Computed values

| formula | symmetry | case | functional | remark | result |
|---|---|---|---|---|---|
| Ga2GeSe | I-42d | (110) slab, film thickness 4.0 Å | vdW-DF-cx | - | EA 3.6 eV |
| MgCd2S2Te | P3m1 | neutral oxygen at an interstitial site (O_i), 24-atom cell, chemical potentials of the pure elements | SevenNet-l3i5 (machine-learned potential) | - | defect formation energy -0.7 eV |
| orthorhombic PtSi | - | palladium incorporated on the silicon sublattice (Pd_Si), 1 out of 16 | LDA | - | density of electronic states g(E) within roughly 0.4 eV on either side of the Fermi level 0.228 states/eV per atom |
| HfGeO4 | I41/amd | (100) slab, film thickness 10.0 Å | TASK | - | EA 2.4 eV |
| TiRhCuSn | F-43m | (110) surface, 8.8 Å film | r²SCAN | - | E_surf 1.5 J/m2 |
| Zr5In | Cmmm | (100) slab, film thickness 8.8 Å | N12 | - | work function 3.6 eV |
| Ga2AlP3 | C2 | (100) slab, film thickness 11.6 Å | HSE06@PBE | - | calculated bandgap 1.9 eV |
| Co7Ni | Fm-3m | - | PET-OMat-S (machine-learned potential) | - | average volume per atom 11 Å³ per atom |
| La2AuGe | Fm-3m | - | r²SCAN | - | ΔHf -0.8 eV/atom |
| InGa4NAs4 | R3m | (11-20) slab, film thickness 5.9 Å | r²SCAN | - | E_vac − E_VBM 5.3 eV |
| Hf3ZrC4 | P4/mmm | (110) slab, film thickness 9.2 Å | r²SCAN+rVV10+SOC | - | density of electronic states g(E) within roughly 0.2 eV on either side of the Fermi level 0.141 states/eV per atom |
| MgHg2Zn2Te5 | Cm | neutral mercury on the zinc site (Hg_Zn) (site 1 of 2), 30-atom cell, chemical potentials of the pure elements | LDA | doubtful: it includes the strain energy of another functional's geometry | defect formation energy 0.3 eV |